DFT results

monoclinic Hg4SeS3 (Pm) (gap: HSE06, wavelength: 589, thickness: 500) was studied in PBE with spin-orbit coupling, by independent particles and with the shift to HSE06's gap, at 589 nm, where its n(589 nm) with SOC (for ħω < direct Eg) equals 2.94 and its birefringence at 589 nm (if below the direct band gap, with SOC) equals 0.567.
Within PBE with spin-orbit coupling, by independent particles and with the shift to HSE06's gap, at 589 nm, LiPbBr3 (R3c) (gap: HSE06, wavelength: 589, thickness: 500) is found to have a n(589 nm) with SOC (for ħω < direct Eg) of 2.32 and a birefringence at 589 nm (if below the direct band gap, with SOC) of 0.081.
tetragonal NaLuO2 (I41/amd) (gap: HSE06, wavelength: 589, thickness: 500) was studied in PBE with spin-orbit coupling, by independent particles and with the shift to HSE06's gap, at 589 nm, where its n(589 nm) with SOC (for ħω < direct Eg) equals 1.92 and its birefringence at 589 nm (if below the direct band gap, with SOC) equals 0.026.